DFT results

Crystal & Symmetry & Case & Theory & Remark & Effective activation energy at 300 °C of diffusion by the Ni antisite-vacancy pair, formation plus migration (along b) [eV] \\
\hline
orthorhombic Ni₅Al₃ & Cmmm, #65 & 0.2 at.% Al excess, a < b & r2SCAN + dilute-defect thermodynamics & this method missed its lab check on diffusion in compounds; a lower path may exist; a lower form of the defect may exist & 4.74 \\